Computed values

| Compound | Case | Theory | Remark | ΔE_uptake of the ligand [eV] |
|---|---|---|---|---|
| fluorine-terminated m-HfO2(-111) with a F surface density of 18.3 nm⁻² | reaction Hf(C2H5)* + F* + C2H6(g) → Hf(C2H5)2* + HF(g) at a top Hf atom (originally bonded to 6 F; already out on the surface, 6.3 Å from its lattice site), 1.31 nm² supercell with the surface rebuilt | RPBE//r²SCAN+rVV10 | not checked against measurements; the surface has many rebuilt forms, and lower ones may exist; the surface is metastable, as it has a lower form | 2.73 |
| 6-fold site of α-AlF3(01-12) | reaction Al* + N2H4(g) → Al(N2H4)* at a top Al atom (originally bonded to 6 F), cell area 1.92 nm² | r²SCAN+rVV10 | not checked against measurements; a state may be metastable | -2.70 |
| YF3(010) slab | reaction Y(OCH3)* + F* + Si(CH3)3(OCH3)(g) → Y(OCH3)2* + SiF(CH3)3(g) at a top Y atom (originally bonded to 8 F), cell area 1.66 nm² | HSE06-D3(BJ)//r²SCAN+rVV10 | not checked against measurements | -0.04 |